{"formula": "TaW3Se5Te3", "sg": "P3m1", "xc": "r2SCAN+rVV10", "average DOS within approximately ±0.4 eV of the Fermi level [states/eV per atom]": 0.239}
{"formula": "TaNbVW", "case": "(110) film, about 11 Å thick, with Mo for the outermost Nb", "xc": "HSE12s", "average DOS within approximately ±0.2 eV of the Fermi level [states/eV per atom]": 0.902}
{"formula": "Ge2Si5C", "sg": "Cm", "xc": "PBEsol", "average DOS within approximately ±0.4 eV of the Fermi level [states/eV per atom]": 0.101}
{"formula": "Sr3AlO4H", "sg": "I4/mcm", "case": "neutral O vacancy, 36-atom supercell, referenced to the pure elements", "xc": "HSE06", "remark": "doubtful: it includes the strain energy of another functional's geometry", "formation enthalpy [eV]": 6.32}